DFT results

According to r²SCAN+rVV10, CsTlNbBr6 in C2/c has a main component Vzz of the EFG tensor at Cs of 8.89 ×10²¹ V/m², a ηQ(Cs) of 0.26, a magnitude of the Cs quadrupole coupling constant of 0.737 MHz, a max. NQR freq. (Cs) of 0.157 MHz, a main component Vzz of the EFG tensor at Tl of 9.54 ×10²¹ V/m² and a ηQ(Tl) of 0.19.

According to r²SCAN, Ti3CuGa3 in C2/m has a stiffness coefficient c46 of 1.0 GPa.